DFT results

Formula, Symmetry, Case, experiment, Method, Result
GeSi₂O₆, C2, -, -, r²SCAN, lattice parameter a 8.649 Å; unit-cell edge length b 4.903 Å; lattice parameter c 5.496 Å; crystallographic density D_x 3.203 g/cm^3; mean nearest-neighbor separation 1.631 Å; average distance from Ge to its 4 nearest neighbors 1.737 Å
zirconium disilicide, Fddd, "neutral N in an interstitial position (Nᵢ), 36-atom host supercell", -, LDA, DOS within ~0.4 eV of E_F 0.327 states/eV per atom
bct tin(100), I4/mmm, 7.9 Å thick, "bulk Sn (α, Fd-3m): band gap 0.0 eV (0 K)", GGA-PBE, calculated VBM–CBM gap 0.00 eV
Mg2FeClBr5, P3m1, -, -, HSE, largest local spin magnetic moment μ_spin 3.678 μ_B